We ran DFT-PBEsol on Cr at the Al position in w-AlN (defect charge -1, spin magnetic moment 4 μ$_B$) (remark: sensitive to a small gap between the defect's levels) and found that its stretching force constant between Cr and N (the nearest N) is 8.9 eV/Å² and its stretching force constant between Cr and N (the 2nd to 4th nearest N) is 4.8 eV/Å².